DFT results

Q: What does r²SCAN give for GaCu6 (R-3)?
A: The R at λ = 450 nm is 56 %, the R at λ = 550 nm is 69 %, the R at λ = 633 nm is 81 % and the R at λ = 650 nm is 83 %.

Q: What does r²SCAN give for Ga2RuY2 (C2/m)?
A: The interband ε2 at 3 eV is 11 and the interband ε2 at 5 eV is 7.4.

Q: What does r²SCAN give for KTlC4N4 (I41/a)?
A: The splitting of the top two valence bands is 0.00 eV.

Q: What does r2SCAN+rVV10 give for Ba2N2S (C2/c)?
A: The formation energy relative to the convex hull is 32 meV per atom, the cohesive energy per atom is 4.83 eV/atom and the ρ is 4.60 g/cc.

Q: What does r²SCAN give for ScSmGe (I4/mmm)?
A: The elastic tensor component C11 is 128 GPa, the elastic tensor component C12 is 46.8 GPa, the elastic tensor component C13 is 38.5 GPa, the elastic tensor component C33 is 165 GPa, the elastic tensor component C44 is 44.6 GPa and the elastic tensor component C66 is 68.9 GPa.

Task: estimate the r2SCAN+rVV10 result for Sr2TeSe5 (P21212).
Answer: dNN(Se–Se) 2.42 Å, shortest Te–Se bond length 2.63 Å and shortest Sr–Se bond length 3.06 Å

Task: estimate the r²SCAN result for AlZnNi6 (P4/mmm).
Answer: modulus of the aluminum nuclear quadrupole coupling e²Qq/h 0.630 MHz and Al NQR frequency ν_NQR (highest line) 0.189 MHz

Task: estimate the r²SCAN result for PuPdHg2O6 (C2/m).
Answer: net magnetic moment μ 0.0 μ_B/atom

Q: What does r2SCAN+U give for TaPaMn2O8 (Imm2)?
A: The Mn-site μ_spin magnitude (incl. SOC) is 3.18 μB and the total spin magnetic moment with spin-orbit coupling is 8.00 μB per formula unit.

Q: What does r²SCAN give for IrNi (Pnma)?
A: The electron occupation of the 3d subshell per nickel atom is 8.8, the occupied Ni 3d band centre relative to EF is -2.12 eV, the electron occupation of the 5d subshell per iridium atom is 7.9 and the occupied Ir 5d band centre relative to EF is -3.98 eV.

Q: What does r²SCAN give for Sr2GaRhO5 (Cmc21)?
A: The elastic tensor component C44 is 59.0 GPa, the elastic tensor component C55 is 49.9 GPa and the elastic tensor component C66 is 62.4 GPa.

Q: What does r2SCAN+rVV10 give for HgAgBrF2 (P21/m)?
A: The calculated lowest direct energy gap with spin–orbit effects is 0.75 eV.

Q: What does r2SCAN+rVV10 give for C22H20N6O10Zn (P-1)?
A: The effective mass of electrons is 2.50 m_0.

Task: estimate the HSE result for C8H18N2O4 (P-1).
Answer: calculated minimum direct band gap 6.91 eV and calculated E_gap with SO coupling 6.78 eV

Q: What does r2SCAN+rVV10 give for the 155Gd Mössbauer spectrum of GdTl3I6 (C2)?
A: The Gd IS (vs. SmPd3 source) is 0.54 mm/s, the Gd quadrupole coupling constant is 0.38 mm/s, the zz component of the Gd electric-field-gradient tensor in its principal axis system is 0.87 ×10²¹ V/m² and the asymmetry parameter η of the Gd EFG tensor is 0.43.

Task: estimate the r²SCAN result for IrNi2Ge (P4/mmm).
Answer: interband ε2 at 0.5 eV 55, interband ε2 at 0.75 eV 45, interband ε2 at 1 eV 64, interband ε2 at 1.25 eV 47, interband ε2 at 1.5 eV 36 and interband ε2 at 2 eV 33